DFT results

At the r2SCAN level, P on Hf's site in monoclinic HfO2 [P21/c] (in its lowest form at each charge) (remark: not checked against measurements) shows a relaxation volume (charge +1, Fermi level at the valence band top) of 3.8 Å³, a relaxation volume (charge +1, Fermi level at the conduction band bottom) of 4.7 Å³, a slope of the formation energy with tensile biaxial strain in the (001) plane (charge +1, Fermi level at the valence band top) of 33 meV/% and a slope of the formation energy with tensile strain under uniaxial stress along [100] (charge +1, Fermi level at the valence band top) of -42 meV/%.
According to r²SCAN (VASP), germanium occupying the silicon site at a single Shockley fault with (3,1) stacking on the (0001) plane of hexagonal SiC [P6_3mc] (4H polytype, Zhdanov stacking sequence running towards the silicon face, in the 0 charge state) has a relaxation volume (far from the fault) of 3.0 Å³.